Computed values

| Formula | Case | Functional | Remark | Result |
|---|---|---|---|---|
| OH-terminated a-SiO2, 4.1 OH/nm² | etch step (*O)2Si(OH)2 + HF(g) → (*O)SiF(OH)2 + *OH (HF breaking the Si-O back bond), Si site, starting Si-O bonds (Å): 1.60, 1.63, 1.64, 1.64, cell 1.45 nm² | transition-state theory on ωB97M-V//r2SCAN+rVV10 with a CCSD(T) cluster correction | r2SCAN+rVV10 missed its lab check on barriers; one patch of a glass that a learned potential made; one site of one small amorphous model; the surface is metastable, as it has a lower form | log10 of the first-order rate constant in s⁻¹ for reaction of the adsorbed reactant at 25 °C -8.4; log10 of the first-order rate constant in s⁻¹ for reaction of the adsorbed reactant at 250 °C 0.6; log10 of the first-order rate constant in s⁻¹ for reaction of the adsorbed reactant at 600 °C 5.4 |
| β-Si3N4(0001) functionalized with 6.0 NH2 and 6.0 NH per square nanometer | reaction N-H* + Si(NCO)4 → N-Si(NCO)3* + HNCO (first ligand exchange), simulation box cross-sectional area: 1.50 nm2 | transition-state theory on r2SCAN+rVV10 | this method missed its lab check on barriers | log10 of the first-order rate constant in s⁻¹ for barrier crossing from the adsorbed state at 300 °C 10.6; log10 of the first-order rate constant in s⁻¹ for barrier crossing from the adsorbed state at 400 °C 10.9 |
| slab of Ge(111) whose top-layer atoms are each capped with one H | etch step (*Ge)GeHCl2 → *GeCl + GeHCl(g) (GeHCl leaving), simulation box with 1.25 nm² in-plane area | transition-state theory on HSE06-D3(BJ)//r2SCAN+rVV10 with a ωB97M-V cluster correction | r2SCAN+rVV10 missed its lab check on barriers; a lower path may exist; the products lie above the transition state; the saddle may be that of another motion; this method's largest rise lies between other states | log10 of the first-order rate constant (s⁻¹) for crossing the reaction barrier at 25 °C -6.7; log10 of the first-order rate constant (s⁻¹) for crossing the reaction barrier at 250 °C 2.1; log10 of the first-order rate constant (s⁻¹) for crossing the reaction barrier at 600 °C 6.9 |
| bare monoclinic HfO2(-111) | reaction TaCl5 → TaCl4* + Cl* (dissociative adsorption), 1.31 nm² cell | transition-state theory on HSE06-D3(BJ)//r2SCAN+rVV10 | r2SCAN+rVV10 missed its lab check on barriers | log10 of the first-order rate constant in s⁻¹ for barrier crossing from the adsorbed state at 100 °C 6.2; log10 of the first-order rate constant in s⁻¹ for barrier crossing from the adsorbed state at 200 °C 7.5; log10 of the first-order rate constant in s⁻¹ for barrier crossing from the adsorbed state at 300 °C 8.4; log10 of the first-order rate constant in s⁻¹ for barrier crossing from the adsorbed state at 400 °C 9.0 |
| otherwise H-passivated Si(001)-2×1 surface with rebonded SB steps | reaction SiH3CH3(g) → SiH3* + CH3* (dissociative adsorption) at the two atoms of the upper terrace's last dimer (bare Si and bare Si), slab model with a 4.73 nm² lateral cell | transition-state theory on HSE06-D3(BJ)//r2SCAN+rVV10 | r2SCAN+rVV10 missed its lab check on barriers; a bare dimer is flat rather than buckled in some state | log₁₀ of the first-order rate constant for reaction from the adsorbed state, in s⁻¹, at 800 °C 6.5; log₁₀ of the first-order rate constant for reaction from the adsorbed state, in s⁻¹, at 1000 °C 7.4 |
| otherwise clean Si0.5Ge0.5(001)-(2×1) coherently strained to Si (−2.0% strain) | reaction OH* → O* + H* (decomposition of an adsorbed fragment; the group's H moves to a surface Si atom that is two bonds from its site, and its O atom bonds to a surface Ge atom that is bonded to its site) at the two atoms of one dimer (Si-OH and Si-H), slab model with a 2.36 nm² lateral cell | transition-state theory on rev-vdW-DF2//r2SCAN+rVV10 | r2SCAN+rVV10 missed its lab check on barriers; one random arrangement of the alloy | log k (base 10, s⁻¹), 400 °C 3.2; log k (base 10, s⁻¹), 600 °C 5.4; log k (base 10, s⁻¹), 800 °C 6.7; log k (base 10, s⁻¹), 1000 °C 7.7 |
| hydroxylated anatase TiO2(001) with 4.7 terminal OH/nm² | reaction O-Ti(OtBu)3* + H2O → O-Ti(OH)(OtBu)2* + tBuOH (co-reactant's ligand exchange; following O-H* + Ti(OtBu)4 → O-Ti(OtBu)3* + tBuOH; the grafted Ti is bonded to one O and one OH of the surface), slab model with a 1.28 nm² lateral cell | transition-state theory on RPBE//r2SCAN+rVV10 | r2SCAN+rVV10 missed its lab check on barriers; the products lie above the transition state | log₁₀ of the first-order rate constant for reaction from the adsorbed state, in s⁻¹, at 300 °C 6.5; log₁₀ of the first-order rate constant for reaction from the adsorbed state, in s⁻¹, at 400 °C 7.4 |
| hydrogen-terminated InN(000-1) surface | reaction GaH(g) + H* → GaH2* (insertion in a surface bond) at a surface N atom, 3/4 ML H, 1.30 nm² supercell | transition-state theory on HSE06-D3(BJ)//r2SCAN+rVV10 | not checked against measurements | log₁₀ of the first-order rate constant for reaction from the adsorbed state, in s⁻¹, at 400 °C 3.2; log₁₀ of the first-order rate constant for reaction from the adsorbed state, in s⁻¹, at 550 °C 5.0; log₁₀ of the first-order rate constant for reaction from the adsorbed state, in s⁻¹, at 700 °C 6.2 |
| Rh(111) clean surface | reaction OMe* → H2C=O* + H* (ligand's decomposition on a metal; following MeOH → OMe* + H), slab model with a 0.99 nm² lateral cell | transition-state theory on RPBE//r2SCAN+rVV10 | its electronic state is in doubt; r2SCAN+rVV10's magnetism here may be an artefact | log k (base 10, s⁻¹), 100 °C 5.1; log k (base 10, s⁻¹), 200 °C 6.7; log k (base 10, s⁻¹), 300 °C 7.7; log k (base 10, s⁻¹), 400 °C 8.5 |
| bare InAs(001)-β2(2×4) | reaction H2O(g) → OH* + H* (dissociative adsorption) at the two atoms of one dimer (bare As and bare As), upper dimer, 2.96 nm² supercell | transition-state theory on r2SCAN+rVV10 | this method missed its lab check on barriers; a higher saddle may lie on the way; the adsorbed state is at another site | log₁₀ of the first-order rate constant for reaction from the adsorbed state, in s⁻¹, at 400 °C -6.3; log₁₀ of the first-order rate constant for reaction from the adsorbed state, in s⁻¹, at 550 °C -2.7; log₁₀ of the first-order rate constant for reaction from the adsorbed state, in s⁻¹, at 700 °C -0.3 |
| wurtzite-structured ZnO(10-10) with no adsorbates | reaction MeOH → OMe* + H* (dissociative adsorption), slab model with a 1.34 nm² lateral cell | transition-state theory on HSE06-D3(BJ)//r2SCAN+rVV10 | r2SCAN+rVV10 missed its lab check on barriers | log₁₀ of the first-order rate constant for reaction from the adsorbed state, in s⁻¹, at 100 °C 6.5; log₁₀ of the first-order rate constant for reaction from the adsorbed state, in s⁻¹, at 200 °C 8.0; log₁₀ of the first-order rate constant for reaction from the adsorbed state, in s⁻¹, at 300 °C 8.9; log₁₀ of the first-order rate constant for reaction from the adsorbed state, in s⁻¹, at 400 °C 9.6 |